Simulation summary

Formula, Space group, Case, Method, Remark, Result
clean Ru(0001), -, "Cl atom (in CH3AlCl; bonded to Al, and to Ru of the surface) of reacted AlMeCl2 (split into CH3AlCl (on Ru) and Cl (on Ru)), coverage = 0.99/nm2", RPBE ΔSCF on r2SCAN+rVV10 geometries, not checked against measurements; other products may be lower, "core-level Cl 2p3/2 binding-energy shift (relative to Cl bonded to Al in gaseous AlMeCl2, after adding the adsorbate-free surface's work function) -2.42 eV"
low-density amorphous InGaZnO₄ (4.75 g/cm³), -, "O atom (bonded to 1 In and 2 Ga; 3.60 Å from the defect) at an O vacancy (charge 0; the missing O was bonded to 1 In, 1 Ga and 1 Zn; nearest metals In at 1.6 Å, Ga at 1.7 Å, Zn at 1.8 Å, In at 3.7 Å and Zn at 4.0 Å)", r2SCAN, such values missed their lab check; a learned potential made the glass, C_Q(¹⁷O) 3.95 MHz; EFG tensor asymmetry 0.17
(10-14) CoCl₂, -, "reaction CoH* + Cl* → Co vacancy + CoHCl(g) at a top Co atom (originally bonded to 5 Cl), A = 1.49 nm² per surface cell", HSE06-D3(BJ)//r2SCAN+rVV10, not checked against measurements; a structure isn't fully relaxed; another spin state is close in energy, E_des of the etch product 2.82 eV
dissociation step N₂H₄(ad) → 2 NH₂(ad) on Rh(111) initially covered with 1.9 × 10¹⁴ acac per cm², -, "1.57 nm² cell, acac: acetylacetonate", harmonic transition-state theory on RPBE//rev-vdW-DF2, -, "decadic logarithm of the forward rate coefficient in s⁻¹ at 200 °C 7.2; decadic logarithm of the forward rate coefficient in s⁻¹ at 300 °C 8.4; decadic logarithm of the forward rate coefficient in s⁻¹ at 400 °C 9.2; log₁₀(k_−1/s⁻¹), reverse step, per site with θ = 1 for each reacting adsorbate, T = 300 °C -0.8"
gaseous HfBr⁺, -, "singlet, cation of: hafnium monobromide", B2GP-PLYP-D3(BJ)//ωB97X-D3(BJ), -, "singlet–triplet splitting ΔEST (triplet minus singlet, no ZPE) 0.20 eV"
Ti_3 on fully CH₃-terminated Si(111) (one CH₃ on each top Si atom), -, prior to any reaction with the substrate, rev-vdW-DF2, the same calculation in r2SCAN+rVV10 missed its lab check; rests on an intact structure that is metastable against reacting with the surface, energy of the heaped or upright form less the flat-lying form 0.08 eV
gaseous MoI4, -, -, ωB97M-V//ωB97X-D3(BJ), -, ground-state spin multiplicity (2S+1) 3
the gas-phase ion-pair formation e⁻ + MoF2 → MoF⁺ + F⁻ + e⁻, -, -, PBE0-D3(BJ)//ωB97X-D3(BJ), not checked against measurements, 0 K thermochemical limit for the reaction 9.94 eV
an isolated pair of neutral Mg and Lu atoms, -, "lowest electronic state found, the interaction energy over the bare nuclei's repulsion", scalar-relativistic r2SCAN, not checked against measurements, screening function at an interatomic distance of 0.6 Å 0.0329; screening function at an interatomic distance of 0.7 Å 0.0222; screening function at an interatomic distance of 0.8 Å 0.0156; screening function at an interatomic distance of 0.9 Å 0.0114; screening function at an interatomic distance of 1 Å 0.00853; screening function at an interatomic distance of 1.1 Å 0.00636
"CF/hydroxylated m-HfO₂(-111), OH density 2.3 nm⁻² terminal and 2.3 nm⁻² bridging", -, "coverage 0.76 per nm², reacted: split into CO (with O from the surface, on Hf) and F (on Hf), 1 C-F bond opened", ωB97M-V//r2SCAN+rVV10, not checked against measurements; other products may be lower, E_ads for reactive adsorption from the gas phase (negative if exothermic) -3.67 eV
gas-phase silylation Ni(CH2CHCH2)Cp + SiH4 → Ni(CH2CHCH2)(SiH3) + CpH, -, -, transition-state theory with Eckart tunneling on ωB97M-V//ωB97X-D3(BJ), "not checked against measurements; part of the path wasn't followed, so the barrier may be higher", high-pressure-limit log₁₀(reaction efficiency per collision) at 100 °C -21.3; high-pressure-limit log₁₀(reaction efficiency per collision) at 200 °C -17.6; high-pressure-limit log₁₀(reaction efficiency per collision) at 300 °C -15.2; high-pressure-limit log₁₀(reaction efficiency per collision) at 400 °C -13.5
"Si₃Ge:Bi (P-4m2, 12.5% of Ge sites, [Bi] = 1.5×10²¹ cm⁻³)", -, "ordered-alloy model without spin-orbit coupling, periodic arrangement of neutral dopant atoms, undoped bulk r2SCAN cell dimensions", TASK on r2SCAN geometries, not checked against measurements, free electrons per dopant 1
cubic Al₃Sc, Pm-3m, "unsupported (110) film with a thickness of 3.03 nm, made, 21 atomic planes, both outermost planes Al, [001] transport at 300 K", RPBE on rescaled r2SCAN geometries, not checked against measurements, G_ball/W 20.2 G₀/nm; area-normalized ballistic conductance 0.511 ×10¹⁵ S/m²; ballistic conductance per area normalized to the bulk value 0.890; electrical conductivity normalized to the bulk value for the same constant relaxation time 0.656
CHF₃ adsorbed on OH-terminated amorphous SiO₂ (4.1 OH nm⁻²), -, "adsorbed without dissociation, 0.69/nm²", HSE06-D3//r2SCAN+rVV10, "the same calculation in r2SCAN+rVV10 missed its lab check; one small patch, and a learned potential made the glass; the surface is metastable, as it has a lower form", "adsorption energy, defined as E(adsorbate/surface) − E(surface) − E(free adsorbate) -0.35 eV"
F-precovered Ir(111) (9.7 F per nm²) with adsorbed NH₂, -, lateral cell area: 1.03 nm², rev-vdW-DF2, -, nearest-neighbour N_ads–Ir_surf distance 2.08 Å; d_max(N-H) within the adsorbate 1.04 Å
Re(0001) + 1.0 Br nm⁻² (terrace), -, "etch step *ReBr2 + *Br → ReBr3(g) (the Re is an adatom, and takes Br from the terrace), A = 1.05 nm² per surface cell", RPBE//r2SCAN+rVV10, not checked against measurements, "forward activation barrier from an intermediate state 1.32 eV; Ea,rev (from an intermediate) 0.25 eV"
the reaction Ti(NH3)CpCl2* → TiCpCl2* + NH3* on N/Ti-terminated TiN(100), -, -, RPBE//rev-vdW-DF2, -, activation energy from the adsorbed reactant 0.06 eV
Si dangling bond with three C back bonds near the interface of SiO₂ on 4H-SiC{0001} polar faces, -, "0.8 Å into the 4H-SiC from interface 1, the Si face, (0001), of 4H-SiC against SiO2, total charge 0, reaction: Si• + NH3 → Si-NH2 + H", LC-ωPBE, one path at one site in one model; an end point may not be fully relaxed; the path dips below its start; not checked against measurements, reaction energy 1.78 eV
CH₂CH* → CH₂C* + H* on Mo(321), -, -, rev-vdW-DF2, this method missed its lab check, activation energy from the adsorbed reactant 0.39 eV
wurtzite AlN, P63mc, "As on N's site, charge +2, spin 1, about Cs symmetry, nucleus: Al with 3 N at 1.84 to 1.86 Å and 1 As at 2.31 Å, 2.31 Å from the atom with the most spin", HSE06, -, e²qQ/h of ²⁷Al 11.5 MHz; asymmetry parameter of the electric-field-gradient (EFG) tensor 0.39; atomic spin population (Voronoi partitioning) 0.021 electrons; integrated s spin density inside the atomic PAW sphere -0.002 electrons; net p-electron spin within the atom's projector augmented-wave sphere 0.001 electrons; d contribution to the site's PAW-sphere spin magnetisation 0.005 electrons
alpha-Al₂O₃, -, "C substitutional on Al, defect charge +1, C in a relaxed off-site position, scattering by free carriers excluded, 1e20 defects per cm³, mean over crystal directions", PBEsol (partly with r2SCAN force constants) + T-matrix and Boltzmann transport, the same calculation in r2SCAN missed its lab check on dopants that give free carriers; the defect's scattering is probably a little low, phonon thermal conductivity kph at 300 K for a Casimir length of 20 nm 10.1 W/(m·K); phonon thermal conductivity kph at 300 K for a Casimir length of 100 nm 15.8 W/(m·K); phonon thermal conductivity kph at 300 K for a Casimir length of 1000 nm 23.4 W/(m·K)
Ga₂O₃ in the amorphous phase, -, "H atom (of a hydroxyl; nearest O at 1.001 and 1.58 Å; its O has Ga at 1.97 Å (which has 5 O), Ga at 2.14 Å (5 O), Ga at 2.16 Å (4 O)) at interstitial H (charge -1; as a hydroxyl; nearest metals Ga at 2.6 Å, Ga at 2.6 Å, Ga at 2.8 Å, Ga at 2.8 Å and Ga at 2.9 Å)", r2SCAN, "such values missed their lab check, which had only other elements; a learned potential made the glass; metals trap two of the electrons, and in HSE06 such forms are almost never as stable as charge +1", C_Q (e²qQ/h) of ²H 0.186 MHz; EFG tensor asymmetry 0.07
SiO2 on Si(001) (model 2), -, "Si dangling bond (backed by three Si, a centre of the Pb family) near the interface, 1.2 Å into the Si from interface 2, total charge 0, reaction: Si-H + H2O → Si-OH + H2", r2SCAN+rVV10, one path at one site in one model; not checked against measurements, initial state (IS) energy with the noninteracting neutral passivated defect and H₂O gas molecule as the reference 0.13 eV; final-state energy EFS measured from the neutral passivated site and gas-phase H₂O at infinite separation -0.19 eV
(0001) surface of β-Si₃N₄ covered by 6.0 NH₂ and 6.0 NH per nm², -, "reaction N-SiCl3* + NH3 → N-SiCl2(NH2)* + HCl (co-reactant's ligand exchange; following N-H* + SiCl4 → N-SiCl3* + HCl; the grafted Si is bonded to one NH of the surface), lateral cell area of 1.50 nm²", ωB97M-V//r2SCAN+rVV10 with a CCSD(T) cluster correction, not checked against measurements, "adsorption energy before reaction (negative if bound) -0.32 eV; energy of the separated products relative to the separated reactants 0.25 eV; product-complex energy relative to the separated reactants (products adsorbed, not yet desorbed) -0.71 eV; ΔE_des of the gaseous product 0.96 eV"